Calculated properties

Q: What does LAK on r2SCAN geometries give for a Ga atom (bonded to 4 O; 3.31 Å from the defect) at interstitial H (charge -1; as H on metal; nearest metals Ga at 1.6 Å, Ga at 1.8 Å, Zn at 2.8 Å, Ga at 3.1 Å and In at 3.2 Å) in amorphous phase of In-Ga-Zn-O with 1:4:1 cation stoichiometry (remark: such values missed their lab check; a learned potential made the glass; usually not the lowest form at this charge)?
A: The ⁷¹Ga QCC (C_Q) is -14.8 MHz.

Task: estimate the ωB97X-D3(BJ) result for the transition state for the gas-phase protolysis reaction Sn(CH3)2I2 + HI → Sn(CH3)I3 + CH4 (via the spin-singlet route).
Answer: bond-forming H···C distance 1.39 Å and forming-bond H-C Mayer BO 0.36

Task: estimate the HSE06 ΔSCF on r2SCAN geometries result for a nearest-neighbor Ca_Ga–P_N pair in wurtzite GaN (P63mc, No. 186) (charge +1, atom: Ca with 3 N at 2.22 to 2.25 Å and 1 P at 2.64 Å, part of the defect) (remark: such values missed their lab check, which had only other elements).
Answer: Ca 2p XPS chemical shift vs. Ca on the Ga site (q = -1) 1.40 eV

Task: estimate the harmonic transition-state theory on optB88-vdW//rev-vdW-DF2 result for the reaction Mo((CH3)3CN)2Cl2* → Mo((CH3)3CN)Cl2* + (CH3)3CN* on Mo(110) precovered with 2.3 (CH3)3CN per nm² (cell cross-section 1.75 nm^2) (remark: the same calculation in rev-vdW-DF2 missed its lab check on clean surfaces' barriers; the barrier may be too high, as the path starts above the reactants' lowest state; may be too fast, as any rise to the separated fragments isn't counted).
Answer: log10(s_r) at 300 °C, with s_r the reactive sticking coefficient without blocking by the layer 0.0

Task: estimate the r2SCAN result for the Ge_Cd defect in zincblende CdTe (spin-polarized, total moment 0 μB at charge state +2 and 1 μB at charge state +1) (remark: such energies were too low in their lab check).
Answer: E_em for electron capture at q = +2 (vertical, if radiative) 0.59 eV and E_abs for hole photoemission to the valence band from q = +2 (vertical) 0.58 eV

Q: What does RPBE//rev-vdW-DF2 give for atomic H adsorbed on Rh(211) precovered with 5.6 Cl per nm² (1.07 nm² cell) (remark: the same calculation in rev-vdW-DF2 missed its lab check on clean surfaces)?
A: The H2(g)-referenced formation energy is -0.23 eV and the change in adsorption energy relative to the clean surface (positive = weaker binding) is 0.20 eV.

Task: estimate the r2SCAN+rVV10 result for the reaction W-O + H2S → W-SH + H-O of one molecule with one W-O bond in a-WO3 (representative scissile bond of 1.81 Å, attacked W center 4-fold coordinated by O, departing O 2-fold by W with a bond angle of 124°) (remark: a learned potential made the glass; its cells are open ones, with large voids).
Answer: theoretical band gap E_g at Γ of the pristine host (no molecule present) 2.59 eV and theoretical reactant-state energy gap of the cell at the Gamma point (molecule alongside) 2.21 eV

Task: estimate the rev-vdW-DF2 result for an ordered monolayer of the carboxylic acid C5H10O2 (R-COOH → RCOO* + ½ H2, R = butyl) on clean iridium (111) surface (molecular coverage 5.24 nm⁻², 1 per periodic cell) (remark: not checked against measurements).
Answer: work function of the bare surface 5.79 eV

Q: What does ωB97M-V/SMD//B3LYP-D4 give for the aqueous cleavage of the Si-H bond of SiH(SiH3)2-H (a cluster model of silicon) by water (6 further explicit waters, in pure water, associative path) (remark: this method missed its lab check)?
A: The Gibbs free energy of activation ΔG‡ at 25 °C for the greatest climb from the reactants or any previously reached minimum is 115.8 kJ mol⁻¹ and the log10 of the reaction rate per bond in 1/s from the Eyring equation for pure water at 25 °C is -7.5.

Task: estimate the r2SCAN+rVV10 result for a gain peak (mostly the umbrella of CH3 bonded to In) in the infrared difference spectrum (after less before, reacting groups only, field normal to the surface, 20 cm-1 line width) of the step InMe3 → InMe2* + Me* on pristine Ru(0001) (supercell cross-section 1.0 nm²) (remark: such values missed their lab check in r2SCAN+rVV10; the product may have lower forms).
Answer: harmonic vibrational wavenumber ν̃ 1127 1/cm

Q: What does r2SCAN+rVV10//rev-vdW-DF2 give for the reaction Al(CH3CH(CH2)CH3)(iPr-amd)* → Al(iPr-amd)* + CH3CH(CH2)CH3* on Al/Cu-terminated θ-CuAl2(101) (iPr-amd: N,N'-diisopropylacetamidinate) (remark: this method puts whole depositions too far uphill)?
A: The reaction energy relative to isolated adsorbed species, without coadsorbate interactions is 0.41 eV.

Q: What does LAK on r2SCAN geometries give for AlN (space group P63mc) with 1.39% O occupancy of the N sites (6.7×10²⁰ O atoms per cm³) (periodic charge-neutral doping, pristine r2SCAN lattice constants, SOC not included) (remark: the same calculation in HSE06 missed its lab check)?
A: The theoretical doping-induced band gap change between the host-like band edges is -0.169 eV.

Task: estimate the r2SCAN result for an unsupported (110) film with a thickness of 2.95 nm, made of TiAl (P4/mmm, No. 123) (orientation relative to the four-atom cell axes, 21 atomic planes with aluminum as the outermost plane on each side) (remark: magnetic here, unlike the bulk, perhaps spuriously; functionals differ widely on its moments).
Answer: density of states at the Fermi level 0.647 states/(eV atom)

Q: What does HSE06//r2SCAN+rVV10 give for the reaction H(surface) + 1/2 Cl2(g) → Cl(surface) + 1/2 H2(g) on diamond(111), with one H on each top C atom, after replacing 4.6 H per nm² by Cl (0.88 nm² cell) (remark: r2SCAN+rVV10 missed its lab check on metals)?
A: The average ΔE of reaction over the coverage range from zero to the present coverage is -0.03 eV.

Task: estimate the r2SCAN+rVV10 result for the band of the O-H stretch of hydrogen-bonded OH bonded to Si (the lower in wavenumber of 2 such; one mode per cell) at the reacting site after the step O-H* + RuCpEt(CO)2 → O-Ru(C5H5)(CO)2* + C2H6 on (101) surface of α-cristobalite SiO2 with 4.9 Q³ silanols/nm² (supercell cross-section 1.6 nm²) (remark: the product may have lower forms).
Answer: average bond length for the stretching mode 0.980 Å, bond-projected interatomic force constant in Cartesian coordinates 42.2 eV/Å² and H-bond length d(H···O) 2.02 Å

Task: estimate the ωB97X-D3(BJ) result for the gas-phase ligand exchange Sc(Me-amd)Cp2 + Si2H6 → ScHCp2 + CH3NC(CH3)N(CH3)SiH2SiH3 (Me-amd: N,N'-dimethylacetamidinate).
Answer: ΔS_TS (298 K, 1 bar, singlet, step 2 of 2, vs. separated reactants) -215.8 J/(mol K) and zero-point energy contribution to the transition-state enthalpy relative to the separated reactants (singlet pathway, step 2 of 2) 12.5 kJ mol⁻¹

Task: estimate the PBEsol result for Hf_i migration in alpha-Al2O3 (R-3c, No. 167) (path: the lowest for long-range travel along one line, charge +2) (remark: not checked against measurements).
Answer: diffusion barrier 2.52 eV, volume of migration, defined as +∂E_m/∂p 0.8 Å^3, strain derivative of the migration barrier for biaxial strain in the (001) plane (tensile positive) -74 meV/%, minimum strain derivative of the migration barrier over orientations, uniaxial stress along [100] (tensile strain positive) -89 meV/% and maximum strain derivative of the migration barrier over orientations, uniaxial stress along [100] (tensile strain positive) 28 meV/%

Task: estimate the rev-vdW-DF2 result for the band of the C-H stretch of CH bonded to two C and O (one mode per cell) at the reacting site before the step O-AlMe(OiPr)* + H2O → O-Al(OH)(OiPr)* + CH4 (earlier: AlMe2(OiPr) monomer binds at O-H and loses Me as CH4) on a-InGaZnO4 (6.9 OH/nm²) (supercell cross-section 1.2 nm²) (remark: not checked against measurements; one small patch, and a learned potential made the glass).
Answer: out-of-plane IR intensity per cell 6.4 km/mol

Q: What does HISS give for extra O atom at an interstitial site near the amorphous SiO2/amorphous InGaZnO4 interface (in a-InGaZnO4, 4.7 Å from interface 1, bonded to 1 In, 1 O and 1 Zn for q = +2, to 1 Ga, 1 In and 1 Zn for q = -2) (remark: one site in one model; not converged with the cell's size; the same calculation in HSE06 missed its lab check)?
A: The 0/-2 trap level above the valence band edge of amorphous InGaZnO4 is 2.51 eV.

Task: estimate the PBEsol on HSE06 geometries result for a nearest-neighbor Sc_Si–Ti_Si pair in 4H-SiC (4H polytype, charge 0, spin 1/2, on the quasi-cubic site of Si and the quasi-cubic site of Si, about C1 symmetry, nucleus: Si with 4 C at 1.86 to 1.88 Å, 1.86 Å from the atom with the most spin, mean of 2 alike) (remark: the isotropic part lacks core polarization).
Answer: A_iso(²⁹Si) 14.5 MHz and A_dip(²⁹Si) (A∥ = A_iso + 2A_dip) 0.31 MHz

Q: What does HSE06 ΔSCF on r2SCAN geometries give for a nearest-neighbor Be_In–V_P pair in zincblende InP (charge +2, atom: P with 1 Be at 2.14 Å and 3 In at 2.57 to 2.59 Å, 2.1 Å from the defect) (remark: such values missed their lab check, which had only other elements; one k-point can split like atoms by about 0.3 eV)?
A: The ΔE_B(P 2p) relative to the perfect crystal is 0.36 eV.

Q: What does r2SCAN+rVV10 give for a surface O atom (bonded to H and 2 Hf; 0.3 Å below the adsorbate-free surface's top heavy atom) beside the adsorbed product of the step O-Hf(OtBu)3* + H2O → O-Hf(OH)(OtBu)2* + tBuOH (earlier: Hf(OtBu)4 binds at O-H and loses OtBu as tBuOH) on hydroxylated monoclinic HfO2(-111) surface (2.3 terminal OH/nm², 2.3 bridging OH/nm²) (surface coverage 0.76 nm⁻²) (remark: the product may have lower forms)?
A: The O–H bond length is 0.96 Å, the distance from O to its nearest bonded Hf neighbour is 2.20 Å and the length of the longest oxygen–hafnium bond is 2.31 Å.

Q: What does r2SCAN give for an O atom (bonded to 2 In and 2 Zn; to 1 In and 3 Zn without the defect; 2.99 Å from the defect) at interstitial H (charge +1; as a hydroxyl; nearest metals Zn at 2.4 Å, Zn at 2.5 Å, In at 2.6 Å, In at 2.9 Å and Zn at 2.9 Å) in non-crystalline In-Zn oxide of metal composition In:Zn = 1:3 (remark: such values missed their lab check; a learned potential made the glass; includes a lasting rearrangement of the glass)?
A: The nuclear quadrupole coupling constant C_Q of ¹⁷O is -1.63 MHz and the EFG asymmetry parameter η is 0.13.

Task: estimate the r2SCAN+rVV10 result for HNMe2 adsorbed on GaAs(110), with one OH on each top Ga and one H on each top As (0.74 intact molecules per nm²) (remark: the surface is metastable, as it has a lower form; at best metastable, as a reacted form is lower in r2SCAN+rVV10; a bond of the surface opens).
Answer: d_min(N_ads-Ga_surf) 2.05 Å, shortest hydrogen bond donated by the adsorbate's N-H group, H···O distance 1.83 Å, largest Δd(C-N) on adsorption 0.025 Å, largest Δd(N-H) on adsorption 0.024 Å and largest Δd(C-H) on adsorption -0.014 Å

Q: What does RPBE on r2SCAN+rVV10 geometries give for an orthorhombic (Pca2_1) Hf0.5Zr0.5O2(001) ferroelectric capacitor with W(110) electrodes at zero bias (8 cation planes thick, ordered alloy, epitaxially strained bcc W, ideally abrupt interfaces, single polar domain, polarization with cubic fluorite as zero, directed toward the top, extra O atom between bottom-counted cation planes 2 and 3, one per 79 Å², neutral) (remark: not checked against measurements; the added atom left the layer that it was put in)?
A: The added-O formation energy with O2 at 0 K as reference, no corrections is -0.57 eV.

Q: What does B3LYP-D4/C-PCM give for the second intermediate in the aqueous cleavage of the Ge-Ge bond of Ge(OH)-Ge at a corner of a ten-atom cage cut from germanium and capped with H, as on a (111) face (a cluster model of germanium) by water (3 further explicit waters, in pure water, associative path; at this point: with the bond broken and a new group on the center)?
A: The Ge–Ge distance to the leaving group is 4.150 Å.

Task: estimate the PBE0-D3(BJ)/SMD//B3LYP-D4 result for the aqueous cleavage of the Si-O bond of Si(OSiH3)2(OH)-OH (a cluster model of SiO2) by H3PO4 with H3O⁺ (3 further explicit waters, etchant at 1 mol/L, its parts already together, an alternative to the lowest path found, associative path) (remark: this method missed its lab check).
Answer: Gibbs free energy of activation ΔG‡ at 25 °C for the greatest climb from the reactants or any previously reached minimum 64.9 kJ mol⁻¹

Q: What does r2SCAN on HSE06 geometries give for the Ag_i defect in beta-Si3N4 (charge -2, spin 1/2, about Cs symmetry, nucleus: Si with 4 N at 1.67 to 1.74 Å, 5.55 Å from the atom with the most spin) (remark: this charge is never the stable one)?
A: The net unpaired spin inside the atomic Voronoi polyhedron is 0.004 electrons.

Task: estimate the ωB97M-V//ωB97X-D3(BJ) result for the gas-phase abstraction Ni(Me-amd)2 + OH → Ni(CH3NC(CH2)NCH3)(Me-amd) + H2O (Me-amd: N,N'-dimethylacetamidinate).
Answer: κ_Eck at 100 °C for the highest-lying TS 1, κ_Eck at 200 °C for the highest-lying TS 1, κ_Eck at 300 °C for the highest-lying TS 1 and κ_Eck at 400 °C for the highest-lying TS 1

Q: What does HSE06 on r2SCAN geometries give for an In atom (bonded to 6 O at 2.07 to 2.30 Å) in amorphous In-Zn oxide (In:Zn = 2:1) (defect-free, quenched sample 6) (remark: such values missed their lab check, which had only other elements; a learned potential made the glass; the sign means little, as η is near 1)?
A: The ¹¹⁵In NMR quadrupolar coupling parameter C_Q is 151 MHz.

Task: estimate the r2SCAN result for a nearest-neighbor F_O–Sn_Zn pair in wurtzite ZnO (minimum-energy configuration at every charge state) (remark: the pair may not be bound; not checked against measurements).
Answer: relaxation volume at charge +3, Fermi level at the top of the valence band 24.4 Å^3, relaxation volume ΔV_rel of the +3 charge state, Fermi energy at the conduction band edge 29.3 Å^3, gradient of formation energy against tensile biaxial strain, (001) plane, charge +3, p-type limit (E_F at VBM) -318 meV/% and slope of defect formation energy vs. tensile strain, uniaxial stress along [100], charge +3, Fermi level at the valence band edge -84 meV/%

Q: What does PBEsol on HSE06 geometries give for a nearest-neighbor O_N–Zr_Al pair in w-AlN (charge +1, spin 1/2, about Cs symmetry, nucleus: Zr with 4 N at 2.04 to 2.69 Å and 1 O at 2.20 Å, part of the defect and with the most spin) (remark: not checked against measurements)?
A: The quadrupolar coupling constant of ⁹¹Zr is 14.8 MHz.